compound  space group  method  result
Sc3GeTe2  P-3m1  r2SCAN+SOC  mean density of states in a window of roughly ±0.2 eV centred on EF 0.426 states/eV per atom
hexagonal NbPtCu  P-6m2  GGA-PBEsol  mean density of states in a window of roughly ±0.2 eV centred on EF 0.656 states/eV per atom; mean Fermi speed 5.116 10⁵ m/s; Voigt–Reuss–Hill shear modulus 85.52 GPa; polycrystalline Young's modulus (Hill) 228.4 GPa; C11 386.9 GPa; C12 214.1 GPa